compound, symmetry, theory, result
tetragonal Ba2O2SbSe2, I4/mmm, r2SCAN, zz component of the Se electric-field-gradient tensor in its principal axis system 28.4 ×10²¹ V/m²; EFG asymmetry parameter η at the Se site 0.00
rhombohedral Pt2CuIn4 intermetallic, R-3m, r2SCAN, zz component of the Cu electric-field-gradient tensor in its principal axis system -7.21 ×10²¹ V/m²; EFG asymmetry parameter η at the Cu site 0.00; unsigned quadrupole coupling constant (QCC) of Cu 38.4 MHz; highest Cu NQR frequency 19.2 MHz
tetragonal Ba3Lu2O5Te, P4/mmm, r2SCAN, zz component of the Lu electric-field-gradient tensor in its principal axis system 32.2 ×10²¹ V/m²; EFG asymmetry parameter η at the Lu site 0.00; unsigned quadrupole coupling constant (QCC) of Lu 2719 MHz; highest Lu NQR frequency 583 MHz; zz component of the Te electric-field-gradient tensor in its principal axis system 14.2 ×10²¹ V/m²; EFG asymmetry parameter η at the Te site 0.00
monoclinic C17H15ClO2, P21, r²SCAN+rVV10, zz component of the Cl electric-field-gradient tensor in its principal axis system 34.4 ×10²¹ V/m²; EFG asymmetry parameter η at the Cl site 0.13; unsigned quadrupole coupling constant (QCC) of Cl 68.0 MHz; highest Cl NQR frequency 34.1 MHz
tetragonal GeMgSe4Tl2, I-42m, r²SCAN+rVV10, zz component of the Tl electric-field-gradient tensor in its principal axis system -5.90 ×10²¹ V/m²; EFG asymmetry parameter η at the Tl site 0.01; zz component of the Mg electric-field-gradient tensor in its principal axis system -0.94 ×10²¹ V/m²; EFG asymmetry parameter η at the Mg site 0.00; unsigned quadrupole coupling constant (QCC) of Mg 4.54 MHz; highest Mg NQR frequency 1.36 MHz
trigonal Cl7PoTi3, P3m1, r²SCAN+U+rVV10, zz component of the Ti electric-field-gradient tensor in its principal axis system 6.93 ×10²¹ V/m²; EFG asymmetry parameter η at the Ti site 0.19; unsigned quadrupole coupling constant (QCC) of Ti 41.4 MHz; highest Ti NQR frequency 8.83 MHz; zz component of the Po electric-field-gradient tensor in its principal axis system -9.85 ×10²¹ V/m²; EFG asymmetry parameter η at the Po site 0.00
monoclinic As2ClLu5O10, C2/m, r2SCAN, zz component of the As electric-field-gradient tensor in its principal axis system -24.9 ×10²¹ V/m²; EFG asymmetry parameter η at the As site 0.20; unsigned quadrupole coupling constant (QCC) of As 187 MHz; highest As NQR frequency 94.2 MHz; zz component of the Cl electric-field-gradient tensor in its principal axis system 4.46 ×10²¹ V/m²; EFG asymmetry parameter η at the Cl site 0.41
monoclinic Cl3OSc2, C2/m, r²SCAN+rVV10, zz component of the O electric-field-gradient tensor in its principal axis system 1.14 ×10²¹ V/m²; EFG asymmetry parameter η at the O site 0.35; unsigned quadrupole coupling constant (QCC) of O 0.704 MHz; highest O NQR frequency 0.206 MHz
monoclinic rubidium lanthanum actinium telluride Rb3LaAc2Te6, C2/m, r²SCAN+rVV10, zz component of the La electric-field-gradient tensor in its principal axis system 1.47 ×10²¹ V/m²; EFG asymmetry parameter η at the La site 0.02; unsigned quadrupole coupling constant (QCC) of La 7.33 MHz; highest La NQR frequency 1.57 MHz; zz component of the Ac electric-field-gradient tensor in its principal axis system 5.45 ×10²¹ V/m²; EFG asymmetry parameter η at the Ac site 0.01
trigonal bismuth iridium oxide BiIr2O6, P-31m, r2SCAN, zz component of the Bi electric-field-gradient tensor in its principal axis system -13.3 ×10²¹ V/m²; EFG asymmetry parameter η at the Bi site 0.00; unsigned quadrupole coupling constant (QCC) of Bi 136 MHz; highest Bi NQR frequency 22.7 MHz; zz component of the O electric-field-gradient tensor in its principal axis system -8.19 ×10²¹ V/m²; EFG asymmetry parameter η at the O site 0.15
BaHgSnS4, Ama2, r²SCAN+rVV10, zz component of the Ba electric-field-gradient tensor in its principal axis system 5.08 ×10²¹ V/m²; EFG asymmetry parameter η at the Ba site 0.90; unsigned quadrupole coupling constant (QCC) of Ba 29.0 MHz; highest Ba NQR frequency 16.4 MHz; zz component of the Sn electric-field-gradient tensor in its principal axis system -8.66 ×10²¹ V/m²; EFG asymmetry parameter η at the Sn site 0.40
tetragonal bismuth molybdenum oxide Bi2MoO6, I-42m, r2SCAN, zz component of the Bi electric-field-gradient tensor in its principal axis system -8.42 ×10²¹ V/m²; EFG asymmetry parameter η at the Bi site 0.54; unsigned quadrupole coupling constant (QCC) of Bi 86.0 MHz; highest Bi NQR frequency 14.0 MHz; zz component of the Mo electric-field-gradient tensor in its principal axis system -6.10 ×10²¹ V/m²; EFG asymmetry parameter η at the Mo site 0.00